Calculated properties

Within rev-vdW-DF2, an ordered monolayer of the phosphonic acid C6H7O3P (R-PO(OH)2 → RPO3H* + ½ H2, R = phenyl) on clean molybdenum (110) surface (4.77 × 10¹⁴ molecules/cm², 2 per cell) (remark: this kind of calculation missed its lab check; such changes were mostly too negative) is found to have a ΔWF upon coating of -2.73 eV.
An ordered monolayer of the thiol C6H6S (R-SH → RS* + ½ H2, R = phenyl) on bare Ta(110) (5.21 molecules per nm², 2 per cell) was studied in optB88-vdW on rev-vdW-DF2 geometries (remark: this kind of calculation missed its lab check; such changes were mostly too negative; noisy by about 0.05 eV), where its ΔWF upon coating equals -2.14 eV.
An ordered monolayer of the phosphonic acid C11H26NO3P (R-PO(OH)2 → RPO3H* + ½ H2, R = 11-aminoundecyl) on clean ruthenium (0001) surface (4.54 × 10¹⁴ molecules/cm², 2 per cell) was studied in BEEF-vdW on rev-vdW-DF2 geometries (remark: this kind of calculation missed its lab check; such changes were mostly too negative), where its ΔWF upon coating equals -2.76 eV.
An ordered monolayer of the carboxylic acid C19H38O2 (R-COOH → RCOO* + ½ H2, R = octadecyl) on clean gold (111) surface (4.58 × 10¹⁴ molecules/cm², 1 per cell) was studied in rev-vdW-DF2 (remark: this kind of calculation missed its lab check; such changes were mostly too negative; without the herringbone reconstruction), where its ΔWF upon coating equals -0.88 eV.